crystal, symmetry, system, functional, remark, result
pristine Ru(0001), -, "band of the torsion of CH3 bonded to N (the lower in wavenumber of 2 such; 4 modes per cell) at the reacting site after the step Hf(NMe2)4 → Hf(NMe2)3* + NMe2*, cell covering 1.0 square nanometres", r2SCAN+rVV10, the product may have lower forms, contribution of the assigned motion to the band 65 %
a-SiO₂ with a surface OH coverage of 4.1 per nm², -, "reaction [C6H4N3]* + MoCl5 → Cl* + [C6H4N3]MoCl4 at a full inhibitor layer of benzotriazole (bound by benzotriazole + OH* → C6H4N3* + H2O; 2.1 per nm²), less one molecule per cell,, cell footprint 1.45 nm²", optB88-vdW//r2SCAN+rVV10, "not checked against measurements; from a constrained structure, not a true saddle; one patch of a glass that a learned potential made; the reference layer relaxed to a lower form; the slab has a lower form", apparent barrier (transition state vs. separated reactants) 0.70 eV; activation energy from the adsorbed state 1.79 eV
Al self-diffusion along the coincidence interface of Al(111) with N-terminated TiN(111), -, "periodic interface cell with 13:12 surface cells, 16.1° between the lattices, TiN strain -1.7% × -1.7%", r²SCAN, this method missed its lab check; an idealized interface; may depend on the cell's width; the clean interface may be only metastable, "aluminum self-interstitial migration barrier, [-101] direction 0.15 eV; aluminum self-interstitial migration barrier, [1-21] direction 0.15 eV"
Si₃N₄ (silicon nitride), P6₃/m, "β-Si₃N₄ prototype, balanced biaxial tensile strain in (0001), Poisson relaxation allowed along the normal", r²SCAN, -, "in-plane normal stress σ_[2-1-10] at σ_max (+ for tension) 45.4 GPa; normal stress σ acting in the plane at 90° to [2-1-10], at the highest point of the stress-strain curve (σ > 0 in tension) 45.4 GPa; min. Si-N distance at max. stress (neighbors defined at zero strain) 1.77 angstrom; largest separation of initially neighbouring silicon and nitrogen atoms at the highest stress reached 2.01 angstrom"
pristine Mo(110), -, "reaction C4H7O* + H2O → butanal + OH* at a full inhibitor layer of butanal (bound by butanal → C4H7O* + ½ H2; 5.9 per nm²), cell footprint 1.54 nm²", RPBE//r2SCAN+rVV10, r2SCAN+rVV10 missed its lab check on layers' densities and losses; a higher saddle may lie on the way; the reference surface relaxed to a lower form, activation energy from the adsorbed state 0.73 eV; apparent barrier (transition state vs. separated reactants) 1.27 eV
gas-phase dissociative ionization e⁻ + BF3(OMe2) → BF2(OMe2)⁺ + F + 2 e⁻, -, -, r2SCAN-D4//ωB97X-D3(BJ), not checked against measurements, reaction threshold energy from thermochemistry at 0 K 12.35 eV
4H-silicon carbide, P6₃mc, "Si-site W, quasi-cubic Si site, spin moment 1 μB in charge state +1 and 2 μB in charge state 0", r²SCAN, such values missed their lab check, "emission FWHM at 0 K for electron capture in charge state +1 0.36 eV; spectral width of the emission at T = 0 K (h⁺ capture, initial q = 0) 0.37 eV"
a-InGaZnO₄ obtained at a quenching rate of 270 K ps⁻¹, -, "O atom (bonded to 1 In and 2 Ga at 1.87 to 2.13 Å), quenched sample no. 3, free of defects", LAK on r2SCAN geometries, such values missed their lab check; a learned potential made the glass, ¹⁷O quadrupole coupling C_Q (eQV_zz/h) 3.68 MHz
selenium–rhodium neutral-atom pair in isolation, -, "lowest-energy electronic solution found, head-on encounter, energy as ECM", scalar-relativistic MP2, not checked against measurements, distance of closest approach r0 at E = 3000 eV 0.4589 angstrom
an isolated pair of neutral Si and Re atoms, -, "lowest electronic state found, relative to the separate atoms", scalar-relativistic LDA, "not checked against measurements; lacks spin-orbit coupling, which matters here", interatomic potential at 1.5 Å 8.314 eV; interatomic potential at 1.6 Å 3.188 eV; interatomic potential at 1.8 Å -2.412 eV; interatomic potential at 2 Å -4.439 eV
gaseous AuMe(CO), -, name: carbonyl(methyl)gold, binary-encounter-Bethe (BEB) theory on Hartree-Fock orbitals with an ωB97M-V threshold, not checked against measurements; Hartree-Fock's electronic state may differ from DFT's, Maxwellian EII rate coefficient at kT_e = 2 eV 2.5e-16 m³/s; Maxwellian EII rate coefficient at kT_e = 3 eV 2e-15 m³/s; Maxwellian EII rate coefficient at kT_e = 5 eV 1.3e-14 m³/s; Maxwellian EII rate coefficient at kT_e = 10 eV 7.2e-14 m³/s
"thermally activated (plasma-free) ALD of Al₃Ti on Al₃Ti(110) with Al termination, exposures in the order TiF₄, Al(CH₃)₃, H₂", -, "doses: 10 Pa for 2 s then 100 Pa for 10 s then 100 Pa for 10 s, with 5 s purges", a mean-field microkinetic model on r2SCAN+rVV10//rev-vdW-DF2 (worse than guessing on published processes), "this model missed its lab check; saturation is unsure, as dense layers rebuild the surface; no growth of Al3Ti; that may be false, as this functional puts deposition too far uphill; not yet steady", net per-cycle Al growth at 100 °C 0.076 atoms/nm²; net per-cycle Ti growth at 100 °C 0.051 atoms/nm²
Ga₂O₃ in the amorphous state, -, "O atom (neighbours Ga at 1.83 Å (which has 4 O), Ga at 1.87 Å (4 O), Ga at 1.92 Å (5 O)), melt-quench model no. 2, without defects, 1 eV smearing, energy calibration from the experimental ZnO peak position", r2SCAN with half a core hole, such values missed their lab check; a learned potential made the glass, "O K-edge absorption onset at a cross section of 0.25 Mb 533.06 eV; O K-edge XAS intensity-weighted average energy (IWAE, 528–548 eV) 539.77 eV; energy position of peak 1 of 3 in the O K-edge X-ray absorption near-edge structure 535.3 eV; energy of the 2nd of 3 peaks in the O K-edge XANES 537.4 eV; O K-edge absorption peak energy (3rd of 3 peaks) 541.3 eV"
a shorted capacitor of polar (Pca21) Hf0.5Zr0.5O2 (001) between Mo(110) electrodes, -, "8 cation planes thick, ordered alloy, bcc Mo strained to fit the film, abrupt single-domain model, polarization counted from cubic fluorite, with 1/2 N added for each outermost cation at its top interface", RPBE on r2SCAN+rVV10 geometries, not checked against measurements, ferroelectric modulation of the two-interface mean electron barrier (P↑ minus P↓) 0.10 eV; energy difference between polarization states (up minus down) -0.16 J/m2
non-crystalline In–Ga–Zn oxide with [In]:[Ga]:[Zn] = 2:1:2, -, metal with a share of the trapped electrons at an O vacancy holding one H (charge -1; with two electrons trapped on metals), HSE06 ΔSCF on r2SCAN geometries, "not checked against measurements; a learned potential made the glass; without the cell's charged background, about 0.2 eV higher per unit of positive charge; some sites may ionize in a larger cell; some sites aren't minima in HSE06; some sites include a lasting rearrangement of the glass; most sites are probably less stable than at charge +1", "In 3d ⟨ΔEb⟩ over 10 In sites (zero at the mean In binding energy of the film without defects) -0.38 eV; min. ΔBE(In 3d) (10 In sites, vs. mean In BE of the defect-free film) -0.85 eV; In 3d chemical shift with respect to the average In 3d binding energy in the defect-free film, highest of 10 sites where that atom is indium -0.06 eV"
gaseous ScCl3(SMe2)⁺, -, "doublet, cation of: trichloro(dimethyl sulfide)scandium", ωB97X-D3(BJ), -, θ_max(Cl–Sc–S) 86 deg